Calculated properties

- gas-phase dissociative electron attachment e⁻ + SnMe3(tBu) → SnMe2(tBu) + CH3⁻: ωB97M-V//ωB97X-D3(BJ) (remark: not checked against measurements) thermochemical threshold energy at 0 K 2.93 eV